{"compound": "Mg in place of Zn paired with a vacancy of O at the 180° domain wall on (21-30) in wurtzite ZnO", "system": "an IDB* with a kink every 2½ cells, whose step moves those kinks, charge 0, defect at (0.333, 0.667, 0) and (-0.333, 0.333, 0) of the non-polar parent's cell, one defect per 89 Å² of wall", "method": "PBEsol on r²SCAN+rVV10 geometries", "remark": "not checked against measurements", "Ea for domain-wall motion past the defect (overall, easy direction) [eV]": 0.653, "maximum cumulative energy rise as the domain wall passes the defect, harder direction [eV]": 0.653, "ΔE‡ for motion of the undefected domain wall, same area of wall [eV]": 0.482}
{"compound": "adsorbate-free GaAs(110)", "system": "reaction Zn(CH3)2(g) → ZnCH3* + CH3* (dissociative adsorption; ZnCH3 goes to the As atom and CH3 to the Ga atom) at two top atoms that face each other across a trough (bare Ga and bare As), in-plane supercell area 1.35 nm²", "method": "r²SCAN+rVV10", "remark": "not checked against measurements", "adsorption energy before reaction, E(adsorbed) − E(separated) [eV]": -0.72, "energy change on going from the separated reactants to the product [eV]": -0.93}